Computed values

Compound & Symmetry & Functional & Result \\
\hline
trigonal ScPd$_{2}$AgGa$_{2}$ & No. 164 & r2SCAN meta-GGA & avg. Bader vol. (Sc) 10.9 Å3; avg. Bader vol. (Pd) 20.0 Å3; avg. Bader vol. (Ag) 17.1 Å3; avg. Bader vol. (Ga) 15.0 Å3 \\
Heusler YPd2Pb & Fm-3m & r2SCAN meta-GGA & avg. Bader vol. (Y) 14.5 Å3; avg. Bader vol. (Pd) 21.2 Å3; avg. Bader vol. (Pb) 23.2 Å3 \\
monoclinic Pt$_{2}$CrSe$_{6}$ & No. 12 & r2SCAN+rVV10 & avg. Bader vol. (Pt) 17.4 Å3; avg. Bader vol. (Cr) 10.4 Å3; avg. Bader vol. (Se) 25.0 Å3 \\
hexagonal Zr$_{5}$ZnGe$_{3}$ & No. 193 & r2SCAN meta-GGA & avg. Bader vol. (Zr) 15.8 Å3; avg. Bader vol. (Zn) 17.8 Å3; avg. Bader vol. (Ge) 24.3 Å3 \\
orthorhombic SrCaGaGe & No. 38 & r2SCAN meta-GGA & avg. Bader vol. (Sr) 21.2 Å3; avg. Bader vol. (Ca) 16.6 Å3; avg. Bader vol. (Ga) 35.3 Å3; avg. Bader vol. (Ge) 37.7 Å3 \\
Ba4RhAu & C2/c & r2SCAN+rVV10 & avg. Bader vol. (Ba) 43.3 Å3; avg. Bader vol. (Rh) 42.1 Å3; avg. Bader vol. (Au) 45.9 Å3 \\
monoclinic V$_{9}$Cr$_{3}$B$_{8}$ & No. 10 & r2SCAN meta-GGA & avg. Bader vol. (V) 8.9 Å3; avg. Bader vol. (Cr) 10.7 Å3; avg. Bader vol. (B) 9.7 Å3 \\
orthorhombic CsLiHfSe$_{3}$ & No. 63 & r2SCAN+rVV10 & avg. Bader vol. (Cs) 35.8 Å3; avg. Bader vol. (Li) 3.3 Å3; avg. Bader vol. (Hf) 13.6 Å3; avg. Bader vol. (Se) 35.7 Å3 \\
monoclinic KAgAlF$_{6}$ & No. 5 & r2SCAN meta-GGA & avg. Bader vol. (K) 20.5 Å3; avg. Bader vol. (Ag) 16.3 Å3; avg. Bader vol. (Al) 3.0 Å3; avg. Bader vol. (F) 15.9 Å3 \\
Ta2Pd9Ga & P4/mmm & r2SCAN meta-GGA & avg. Bader vol. (Ta) 12.9 Å3; avg. Bader vol. (Pd) 15.8 Å3; avg. Bader vol. (Ga) 12.8 Å3 \\
triclinic KPuSn$_{2}$Cl$_{8}$ & No. 2 & r2SCAN+U & avg. Bader vol. (K) 21.6 Å3; avg. Bader vol. (Pu) 20.9 Å3; avg. Bader vol. (Sn) 25.7 Å3; avg. Bader vol. (Cl) 34.7 Å3 \\
Ba4La2Cu2O9 & P-4n2 & r2SCAN+U & avg. Bader vol. (Ba) 24.1 Å3; avg. Bader vol. (La) 18.1 Å3; avg. Bader vol. (Cu) 10.4 Å3; avg. Bader vol. (O) 14.4 Å3 \\
orthorhombic nickel monoaluminide & No. 59 & r2SCAN meta-GGA & avg. Bader vol. (Ni) 17.8 Å3; avg. Bader vol. (Al) 6.0 Å3 \\
orthorhombic Fe$_{3}$Ni$_{4}$Pt$_{4}$ & No. 71 & r2SCAN meta-GGA & avg. Bader vol. (Fe) 9.9 Å3; avg. Bader vol. (Ni) 10.7 Å3; avg. Bader vol. (Pt) 17.3 Å3 \\
tetragonal Mg$_{3}$NbPd$_{4}$ & No. 123 & r2SCAN meta-GGA & avg. Bader vol. (Mg) 5.5 Å3; avg. Bader vol. (Nb) 14.8 Å3; avg. Bader vol. (Pd) 23.6 Å3 \\
Sr2InNbO6 & C2/m & r2SCAN meta-GGA & avg. Bader vol. (Sr) 16.4 Å3; avg. Bader vol. (In) 11.1 Å3; avg. Bader vol. (Nb) 8.7 Å3; avg. Bader vol. (O) 13.7 Å3 \\